First-principles data

crystal	case	theory	remark	Gibbs energy change ΔG for forming the prereaction complex from the separated reactants at 25 °C [kJ/mol]	ΔG‡(TS1) vs. separated reactants (Si–O formation, 25 °C) [kJ/mol]	G_rel of the 1st intermediate (adduct, T = 25 °C, referenced to separated reactants) [kJ/mol]	free energy of the hydrogen-transfer transition state TS2 with respect to the isolated reactants at 25 °C [kJ/mol]	ΔG of the second intermediate vs. separated reactants (adduct, 25 °C) [kJ/mol]	G(TS3, H transfer) − G(isolated reactants) at 25 °C [kJ/mol]
rupture of the Si–N linkage upon OH⁻ attack on Si(OH)3–NH2 (a molecular model of silicon nitride) in aqueous media	microsolvated by 2 extra waters, 1 mol/L etchant, associative route	LC-ωPBE-D3(BJ)/SMD//B3LYP-D4	this method missed its lab check	-0.3	45.6	12.7	24.5	1.2	5.1